First-principles data

formula, space group, system, method, remark, result, measured
LiTa3Os4, P4/mmm, -, r²SCAN, -, magnetization M 0.00 μB/atom, -
monoclinic zinc manganese fluoride (ZnMnF4), P21/c, -, r2SCAN+U, -, density ρ 4.83 g/cm³; decomposition energy (negative if stable) 32 meV/atom, -
Y2Cu5Be2Al3, C2/m, -, r²SCAN, -, magnetization M 0.00 μB/atom, -
cubic ScHfOs2 intermetallic, Fm-3m, (310) face, GGA-PBEsol, -, surface energy γ 2.90 J m-2, -
cubic iridium silicide (Ir16Si31), I-43m, -, r²SCAN, -, calculated band gap Eg 0.00 eV, -
tetragonal CaTiO3, I4/mcm, -, r2SCANh, -, calculated minimum direct energy gap 3.60 eV; density ρ 4.07 g/cm³; decomposition energy (negative if stable) 17 meV/atom, "CaTiO3 (orthorhombic perovskite, Pnma): smallest direct gap = 3.5 eV (Gamma-Gamma, approximate); CaTiO3 (perovskite, Pnma): density = 3.98 g/cm³"
Y2Al25N27, F222, -, r²SCAN, -, elastic shear modulus 93 GPa; E-modulus 242 GPa, -
hexagonal Pt3AgSn4 intermetallic, P63/mmc, (21-30) face, r²SCAN, -, surface energy γ 1.02 J m-2, -
hexagonal lithium calcium arsenide (LiCaAs), P63mc, -, r2SCAN+rVV10, -, E_f -1.22 eV atom⁻¹, -
Ag16PbMg7Ge8Se32, P1, (010) surface, r²SCAN, -, surface energy γ 0.37 J m-2, -
monoclinic ordered Mg0.5Cd0.5Te0.25Se0.75, C2, -, "an optimally tuned hybrid (PBE-based, with a spin-orbit correction)", -, calculated optimally tuned hybrid-functional separation between the lowest direct gap and the fundamental gap 0.00 eV, -
SrCr3O4, Pm-3n, -, r²SCAN, -, magnetization M 0.00 μB/atom, -
cubic IrInSn intermetallic, F-43m, -, r2SCAN+rVV10, -, E_f -0.29 eV atom⁻¹, -
Sc3Zr7Mo2N12, C2/m, "(001) surface, sites: 2", "RPA, on RPBE's structures", -, CO adsorption energy (RPA) -1.07 eV, -
(001) tetragonal Zn2GeTe4 surface, I-4, -, r²SCAN, -, surface energy γ 0.39 J m-2, -
(100) spinel ZnAl2Se4 surface, -, -, r²SCAN, -, surface energy γ 0.53 J m-2, -
cubic calcium palladium oxide (CaPd3O4), Pm-3n, He_i defect, r²SCAN, in a cell of 16 atoms, He–host binding energy for a single guest atom -2.29 eV; ΔV_rel(He_i) 5.5 Å^3, -
La2ScAlO6, P21/c, -, HSE, -, calculated minimum direct energy gap 5.93 eV, -
CaCd2BeTe4, I-4, -, r2SCAN+rVV10, -, density ρ 4.92 g/cm³; decomposition energy (negative if stable) 141 meV/atom; cohesive energy 3.06 eV atom⁻¹, -
orthorhombic Er2Pt9Ga3 intermetallic, Cmcm, (110) face, r²SCAN, -, work function 4.77 eV, -
tetragonal radium rhodium phosphide (RaRh2P4), I4/mmm, -, r²SCAN, -, elastic shear modulus 55 GPa; E-modulus 142 GPa, -
chalcopyrite BeSiN2, -, -, r²SCAN, -, energy separation to the next conduction band at the CBM 2.72 eV; minimum VB1–VB2 splitting over states near the VBM 0.00 eV; hole effective mass in the lightest direction 1.10 m_e; effective hole mass mh* along the direction of largest mass 1.10 m_e; absolute VBM offset between spin channels 0.00 eV; energy separation between the highest and second-highest valence bands at the VBM k-point 0.02 eV, -
orthorhombic Sc3SbO7, C2221, -, r²SCAN, -, density ρ 4.84 g/cm³; decomposition energy (negative if stable) 58 meV/atom; cohesive energy 6.23 eV atom⁻¹, -
orthorhombic cobalt tantalum telluride (CoTaTe4), Pmn21, -, r2SCAN+rVV10, -, volume per atom 25.5 Å3/atom, -
triclinic Bi3Ge5BPoO18, P1, -, r2SCANh, -, E_f -1.66 eV atom⁻¹, -
orthorhombic calcium iron oxide (Ca2Fe2O5), Ima2, -, r²SCAN, -, magnetization M 0.00 μB/atom, -
monoclinic Nd8O9Se3, P21/m, -, HSE, 4f levels left out, calculated band gap Eg 3.74 eV, -
trigonal KBa2CrTa2O9, P-3m1, -, HSE, -, calculated minimum direct energy gap 4.31 eV; calculated band gap including spin-orbit coupling 4.02 eV, -
InAlBr4, Pnna, (10-1) surface, r²SCAN, -, surface energy γ 0.07 J m-2, -
monoclinic Ga3AsS3, Pc, -, r2SCAN+rVV10, -, magnetization M 0.00 μB/atom, -
Ba11PbBi8W4O36, P1, -, HSE, -, calculated minimum direct energy gap 3.02 eV, -
orthorhombic La3Bi5O8I8, Cmm2, -, r2SCAN+rVV10, -, bulk modulus B 35 GPa, -